First-principles data

Formula & System & Theory & Remark & ΔBE(Ti 2p3/2) vs. the substrate peak [eV] & Initial-state contribution to the Ti 2p3/2 core-level shift relative to the substrate peak [eV] & Relaxation contribution to the Ti 2p3/2 chemical shift with respect to the substrate peak [eV] \\
\hline
fluorine-terminated anatase TiO2(101) with 5.2 terminal and 5.2 bridging F atoms per square nanometre & surface Ti atom (bonded to 2 F and 4 O, and to O of the adsorbate; 1.5 Å below the adsorbate-free surface's top heavy atom) beside intact adsorbed acetic acid, coverage 0.86 per nm² & r²SCAN ΔSCF on r²SCAN+rVV10 geometries & its lab check passed, but had no case like this; less sure for a transition metal in a compound & 0.77 & 0.62 & 0.15 \\